First-principles data

At the transition-state theory on optB88-vdW//r2SCAN+rVV10 level, the reaction O-H* + TiCl4 → O-TiCl3* + HCl on amorphous TiO2 with 4.1 OH per nm² (1.46 nm² cell, gas at 10 Pa) (remark: r2SCAN+rVV10 missed its lab check on sticking probabilities; a higher saddle may lie on the way; one patch of a glass that a learned potential made; the adsorbed molecule has a nearly broken bond) shows an Arrhenius activation energy of the surface reaction starting from the adsorbed state at 250 °C of 0.30 eV and a log10[k(250 °C)/s⁻¹] for the adsorbed precursor state reacting of 10.2.
At the BEEF-vdW on rescaled rev-vdW-DF2 geometries level, zinc incorporated at one Si lattice site 0.4 Å beneath the TaSi₂(101̄2) surface (Si-terminated) (remark: the same calculation in rev-vdW-DF2 missed its lab check on pure metals) shows a formation energy of substitutional Zn on the Si site (referenced to the elemental solids) of 0.58 eV and an impurity segregation energy, E(this site) − E(same site type 4.2 Å deep) of -0.52 eV.